First-principles data

With GLLB-SC, we obtain for MgZnSSe (#156) ((0001) biaxial strain, ε = +2.4%) a hole mass (harmonic mean over directions) of 0.432 m_e.
Calculations on Sn2GeSiO8 (#6) ((001) biaxial strain, ε = +1.5%) with DFT-PBEsol yield a volume of 10.5 Å³ per atom.